Formula  Symmetry  Functional  Formation enthalpy [eV/atom]
SrIn₃  P6₃/mmc  r2SCAN  -0.43
ErPt₇  Fm3̄m  r2SCAN  -0.56
MgAg6Zn6  R-3  r2SCAN  -0.03
ZnInGaO4  P21/m  r2SCAN+rVV10  -1.94
Zr4TiSiSb2  I4/mcm  r2SCAN  -0.86
MgNi₂₇Si₂₆  Pm3̄m  r2SCAN  -0.26
In4GeSb2Te  I-42m  r2SCAN+rVV10  -0.20
YPd₃Al₂  P6₃/mmc  r2SCAN+rVV10  -0.95
CaSc2O4  Cmcm  HSEsol  -3.62
BaSrPb₂O₆  Pmc2₁  r2SCAN+rVV10  -1.99
Ca₃Ga₃Ge₂TaO₁₄  P321  HSE06  -2.44
Cs₂PbO₂  P1̄  r2SCAN+rVV10  -1.43
BaSi₄O₉  P321  r2SCAN  -3.08
O3-NaScO₂  R3̄m  HSE06  -2.97
In₅Te  Cm  r2SCAN+rVV10  -0.08
Fe₂CoSi  P4/nmm  r2SCAN  -0.33
MnCu₄₈Sn₁₅  Fmm2  r2SCAN  0.03
Gd₇Ni₈AlO₁₆  P1̄  HSE06  -2.39
ZnMnTeO₆  P3̄1c  r2SCAN+U  -1.53
NaFePO4  Pnma  r2SCAN+rVV10  -2.21
Ag₃Sn₂Ge₃P₆  I4̄3m  r2SCAN+rVV10  -0.07
TcCo5In2  I4/mmm  r2SCAN  0.16
L12 TiCo3  Pm-3m  r2SCAN  -0.16
SbAsSe₃  Pnma  r2SCAN+rVV10  -0.20